Within r²SCAN+rVV10, the band of the Si-O stretch of O bonded to Hf and Si (mixed with the Hf-O stretch of O bonded to Hf and Si; one mode per cell) at the reacting site after the step O-SiMe3* + HfCl4 → O-HfCl3* + SiMe3Cl (earlier: SiMe3(NMe2) binds at O-H and loses NMe2 as HNMe2) on Q³ α-cristobalite SiO$_2$(101) surface (4.9 SiOH nm⁻²) (1.6 nm² supercell) (remark: not checked against measurements; the product may have lower forms) is found to have an out-of-plane IR intensity per cell of 380 km/mol.